DFT results

- (101)-oriented AlMn5Ti6 surface (Immm, orthorhombic): r²SCAN electron work function 3.9 eV
- AlCu2InS3Te (P1, triclinic): r²SCAN V/N 22 A^3/atom